DFT results

| Crystal | Space group | Functional | Result | experiment |
|---|---|---|---|---|
| orthorhombic GeS | - | LDA | computed E_gap 1.01 eV | band gap = 1.65 eV |
| Ti₄TaNbRu₆ | Amm2, no. 38 | PET-OMAD-S (machine-learned potential) | heat of formation -0.59 eV atom⁻¹ | - |